| compound | case | functional | remark | H binding energy relative to interstitial H 6.9 Å into a-InGaZn4O7, positive if bound, EF at the VBM of a-InGaZn4O7 [eV] | H binding energy relative to interstitial H 6.9 Å into a-InGaZn4O7, positive if bound, EF at midgap of a-InGaZn4O7 [eV] |
|---|---|---|---|---|---|
| O vacancy with added H near the amorphous Al2O3/amorphous InGaZn4O7 interface | 2.2 Å from interface 1 on the amorphous InGaZn4O7 side | HSE06 | one site in one model; a lower structure may be missing; the passivant doesn't stay bonded at the defect; includes a wider rearrangement of the stack; its depth differs with its charge; not checked against measurements | -0.72 | -0.72 |